Simulation summary

amorphous 57HfO2–23TiO2–20MgO (mol%) by r2SCAN+rVV10 (remark: a learned potential made the glass) -> gravimetric density 7.288 g/cm3, E 136 GPa, cation coordination number (mean) 5.93, mean nearest-neighbour bond distance 2.055 Å, ΔE_f -3.51 eV per atom
amorphous Si56B38Ge6 oxide by r2SCAN (remark: a learned potential made the glass) -> zero-frequency dielectric constant 3.67
amorphous 78ZnO–17WO3–5GeO2 (mol%) by r2SCAN+rVV10 (remark: a learned potential made the glass) -> gravimetric density 5.899 g/cm3, E 74.0 GPa, cation coordination number (mean) 4.43, mean nearest-neighbour bond distance 1.950 Å, ΔE_f -1.78 eV per atom
a-Si0.35B0.34Al0.31O1.218N0.305 by r2SCAN (remark: a learned potential made the glass) -> zero-frequency dielectric constant 5.38
Co80B14Ta6 amorphous alloy by r2SCAN (remark: a learned potential made the glass) -> gravimetric density 9.388 g/cm3, CN_avg 12.2, mean nearest-neighbour bond distance 2.461 Å, ΔE_f 0.0431 eV per atom
amorphous C90B5N5 at 3.268 g/cm³ by r2SCAN+rVV10 (remark: a learned potential made the glass) -> E 830 GPa, CN_avg 3.86, mean nearest-neighbour bond distance 1.538 Å, ΔE_f 0.520 eV per atom, scalar pressure 8.4 GPa
a-C65B18N17 (2.510 g/cm3) by r2SCAN+rVV10 (remark: a learned potential made the glass) -> E 322 GPa, CN_avg 3.13, mean nearest-neighbour bond distance 1.461 Å, ΔE_f 0.197 eV per atom, scalar pressure 1.9 GPa
amorphous 90.7SiO2–9.3B2O3 (mol%) by r2SCAN+rVV10 (remark: a learned potential made the glass) -> gravimetric density 2.191 g/cm3, E 54.6 GPa, cation coordination number (mean) 3.82, mean nearest-neighbour bond distance 1.585 Å, ΔE_f -2.90 eV per atom
amorphous 45.2ZnO–19In2O3–35.7SiO2 (mol%) by r2SCAN with HSE06's shift (remark: a learned potential made the glass) -> index of refraction (n) for 633 nm light 1.828
amorphous Sb25Ge10Se55Te10 by r2SCAN+rVV10 (remark: a learned potential made the glass) -> gravimetric density 4.976 g/cm3, E 17.2 GPa, CN_avg 2.56, mean nearest-neighbour bond distance 2.583 Å, ΔE_f -0.162 eV per atom
a-Sb20As6Se44Te30 by r2SCAN+rVV10 (remark: a learned potential made the glass) -> gravimetric density 5.273 g/cm3, E 19.2 GPa, mean nearest-neighbour bond distance 2.655 Å, ΔE_f -0.0424 eV per atom
a-As44Ge6Se37S13 by r2SCAN (remark: a learned potential made the glass) -> zero-frequency dielectric constant 10.5
amorphous Al76B18Si6 oxide by r2SCAN with HSE06's shift (remark: a learned potential made the glass) -> computed E_Tauc 6.09 eV, index of refraction (n) for 633 nm light 1.650
a-Ge35Sb15Te50 by r2SCAN with HSE06's shift (remark: a learned potential made the glass; this method failed a lab check: Tauc gap, between like materials) -> computed E_Tauc 0.470 eV
a-Sb40Se46Te14 by r2SCAN (remark: a learned potential made the glass) -> zero-frequency dielectric constant 34.2
amorphous Si50K25P25 oxide by r2SCAN+rVV10 (remark: a learned potential made the glass) -> gravimetric density 2.314 g/cm3, E 36.3 GPa, cation coordination number (mean) 4.72, mean nearest-neighbour bond distance 2.042 Å, ΔE_f -2.69 eV per atom